First-principles data

Q: What does HSE06 give for a V_O–H complex near the o-Hf0.5Zr0.5O2(100)/a-SiO2 interface (at a depth of 0.6 Å in amorphous SiO2 from interface 1) (remark: one site in one model)?
A: The net spin polarization N↑ − N↓ in charge state -1 is 0.00 Bohr magnetons, the shortest bond length of the H atom, to Hf, charge state -1 is 1.857 Å and the atomic charge of H in the intrinsic atomic orbital basis, charge state -1 is -0.34 e.

Task: estimate the HSE06 on r2SCAN geometries result for an O atom (of a hydroxyl; neighbours In at 2.21 Å (which has 6 O), In at 2.22 Å (5 O), In at 2.55 Å (4 O); H at 0.969 Å; 0.97 Å from the defect) at interstitial H (charge -1; as a hydroxyl; nearest metals In at 2.6 Å, Ga at 2.6 Å, In at 2.6 Å, In at 2.6 Å and Ga at 2.9 Å) in amorphous oxide with a metal composition of In:Ga:Zn = 3:2:1 (remark: such values missed their lab check; a learned potential made the glass; it may ionize in a larger cell; metals trap two of the electrons, and in HSE06 such forms are almost never as stable as charge +1).
Answer: ¹⁷O QCC (C_Q) -6.65 MHz and η (EFG) 0.15

Q: What does DD-PBE0 give for H_i in a-In-Sn-Zn-O (In:Sn:Zn = 4:1:1) (EF at CBM, ½H2 as reference state, 150-atom structure no. 1) (remark: a learned potential made the glass; the activation energy is too high, to judge by measurements on In-Ga-Zn oxides)?
A: The E_form,min + E_mig (long-range), charge +1 is 0.14 eV.

Q: What does r2SCAN+rVV10 give for the reaction AsH2C(CH3)3(g) + CH3* → AsHC(CH3)3* + CH4(g) (exchange with a surface group; the molecule's H atom bonds to the surface group's C atom, and the rest of the molecule stays on the surface) at a surface Ga atom on mixed-dimer GaP(001)-(2×4) surface, otherwise clean (H adsorbed on a neighboring P atom, simulation cell of 2.36 nm²)?
A: The saddle-point distance R(H···C) of the bond formed in the reaction is 1.50 Å, the TS bond length of the scissile As-H bond is 1.84 Å, the TS bond length of the scissile Ga-C bond is 2.19 Å and the TS imaginary frequency (lower bound) is 1228 1/cm.

Q: What does LDA on r2SCAN+rVV10 geometries give for a free-standing (111) slab of monoclinic (P21/c) ZrO2 with 6 cation layers (bare film, 1 Zr replaced by Al with 1 H at interstitial sites per 49 Å², dopants one cation layer below the surface) (remark: the same calculation in r2SCAN+rVV10 missed its lab check)?
A: The segregation energy relative to the film center (negative = favorable) is -0.414 eV per Al.

Q: What does r2SCAN give for an O atom (neighbours Ga at 1.87 Å (which has 4 O), Ga at 1.87 Å (4 O), Ga at 2.10 Å (4 O); 2.22 Å from the defect) at an O vacancy holding one H (charge -1; as H on metal; the missing O was bonded to 3 Ga; nearest metals Ga at 2.0 Å, Ga at 2.0 Å, Ga at 2.6 Å, Ga at 2.7 Å and Ga at 3.0 Å) in a-Ga2O3 (remark: such values missed their lab check; a learned potential made the glass; metals trap two of the electrons; the sign means little, as η is near 1)?
A: The ¹⁷O QCC (C_Q) is 5.34 MHz and the η (EFG) is 0.96.

Q: What does r2SCAN-D4/SMD//B3LYP-D4 with no outer waters give for the aqueous conversion of [Zr(C3H2O4)2(OH)(H2O)2]⁻ (pentagonal bipyramidal, singlet, ligand bound by 4 carboxyl O) to [Zr(C3H2O4)2(OH)(H2O)]⁻ (octahedral, singlet, ligand bound by 4 carboxyl O) (balanced by liquid water; ligand, in any protonation state: malonate) (remark: not checked against measurements)?
A: The standard Gibbs free energy change at 25 °C is -2.6 kJ mol⁻¹.

Task: estimate the G0W0@ωB97X-D3(BJ)//ωB97X-D3(BJ) result for gaseous VH4 (name: vanadium tetrahydride) (remark: not checked against measurements).
Answer: electron binding energy of occupied level 1, numbered downward from the highest with degenerate levels taken together 9.9 eV, electron binding energy of occupied level 2, numbered downward from the highest with degenerate levels taken together 11.3 eV, electron binding energy of occupied level 3, numbered downward from the highest with degenerate levels taken together 11.4 eV, electron binding energy of occupied level 4, numbered downward from the highest with degenerate levels taken together 11.6 eV, electron binding energy of occupied level 5, numbered downward from the highest with degenerate levels taken together 11.8 eV and electron binding energy of occupied level 6, numbered downward from the highest with degenerate levels taken together 12.6 eV

Task: estimate the optB88-vdW//rev-vdW-DF2 result for the reaction Ta((CH3)3CN)(N(CH3)2)3(g) + 3 [Al(CH3)2Cl]2(g) → Al3Ta(s) + 3 Al(CH3)Cl2(g) + CH3C(CH2)CH3(g) + 3 CH3NCH2(g) + 5/4 C2H4(g) + HCN(g) + 3/2 H2(g) + 11/2 CH4(g) (remark: this method missed its lab check, putting depositions too far uphill).
Answer: electronic energy change of the reaction, ΔE 8.83 eV, Gibbs free energy of reaction at 200 °C and 1 bar partial pressure of each gas 0.08 eV, Gibbs free energy of reaction at 300 °C and 1 bar partial pressure of each gas -1.56 eV and Gibbs free energy of reaction at 400 °C and 1 bar partial pressure of each gas -3.18 eV

Q: What does r2SCAN on r2SCAN+rVV10 geometries give for the reaction As-Se + HF → As-F + H-Se of one molecule with one As-Se bond in As2Se3 (amorphous) (for one representative 2.41 Å As–Se bond, attacked As coordinated by 3 Se, leaving Se by 2 As, As–Se–As angle 94°) (remark: barely checked against measurements; a learned potential made the glass; probably about 0.2 eV too low, to judge by coupled cluster on molecules; the highest of 2 saddles)?
A: The ETS (vs. free gas + empty glass) is 1.10 eV and the barrier to reaction from the molecule's energetically most favourable state beside the bond is 1.40 eV.

Task: estimate the r2SCAN+rVV10 result for zinc-blende-type Zn0.67Mg0.33O alloyed with La, with cation-site fractions of 4.17% La and 2.08% compensating vacancies (relaxed lattice parameters and positions (zero stress), one Zn29Mg16La2O48 SQS, no configurational averaging).
Answer: average volume per cation 23.88 Å^3

Q: What does HSE06 at r2SCAN's lattice give for N on O's site next to P on Si's site in HfSiO4 (space group I41/amd) (charge 0, Cs symmetry)?
A: The d(N–P) at the defect is 1.555 Å.

Task: estimate the HSE06 ΔSCF on r2SCAN+rVV10 geometries result for a surface Al atom (bonded to 3 N, and to C of the adsorbate; 1.6 Å below the adsorbate-free surface's top heavy atom) beside reacted GaMe3 (split into C2H6Ga (on Al and F) and CH3 (on Al)) on AlN(0001), with three F for every four top Al atoms (coverage 1.00 per nm²) (remark: its lab check passed, but had no case like this; the slab has an unscreened polarization field; the slab's own field lowers the top's lines by roughly 0.55 eV against the substrate's; other products may be lower).
Answer: Al 2p3/2 core-level shift with respect to the substrate line -0.94 eV

Q: What does detailed balance with unit sticking on RPBE//rev-vdW-DF2 give for CHCNH2 adsorbed on θ-CuAl2(101) (Al/Cu-terminated) (remark: the same calculation in rev-vdW-DF2 missed its lab check on binding energies)?
A: The log10(kd/s⁻¹) for desorption at 200 °C is -0.5, the log10(kd/s⁻¹) for desorption at 300 °C is 2.7 and the log10(kd/s⁻¹) for desorption at 400 °C is 4.9.

Q: What does HSE06 on r2SCAN geometries give for heavily magnesium-doped GaAlAs2 (P-4m2) with 12.5% gallium-site substitution (1.4×10²¹ cm⁻³) (ordered alloy, periodically repeated neutral dopants, lattice constants fixed at the undoped r2SCAN values, no SOC) (remark: this method missed its lab check)?
A: The calculated carrier-induced bandgap shift at matched hole density (undoped host, uniform neutralising background) is -0.009 eV, the absorption-edge blueshift for the pristine host with as many holes and a uniform compensating background is 0.376 eV, the m*_opt (undoped host + jellium, same hole concentration) is 0.494 mₑ and the unscreened plasma frequency ħω_p (undoped host, same hole density, compensating jellium) is 1.95 eV.

Q: What does r2SCAN ΔSCF on r2SCAN+rVV10 geometries give for a C atom (in C9H17N2Zr; bonded to 3 H and N; one of 4 alike) of the adsorbed product of the step O-H* + ZrCp(NMe2)3 → O-Zr(C5H5)(NMe2)2* + HNMe2 on OH/H-terminated Ge(100)-(2×1) (one of each per dimer, all OH on the same side of the dimer row) (adsorbed at an areal density of 0.78/nm²) (remark: its lab check passed, but had no case like this; the product may have lower forms)?
A: The C 1s BE (vs. E_vac of the adsorbate-free surface, one-point calibration to experiment) is 289.89 eV.